Formula & Symmetry & Functional & Result \\
\hline
InGa5AlP7 & R3m, No. 160 & DFT (PBEsol) & hole effective mass (harmonic mean over directions) 0.314 m₀; G_Hill 47.59 GPa; VRH Young's modulus 119.5 GPa; elastic stiffness constant C11 152.4 GPa; elastic stiffness constant C12 49.13 GPa \\
TiGe2O6 & P-31m & TASK & hole effective mass (harmonic mean over directions) 1.143 m₀ \\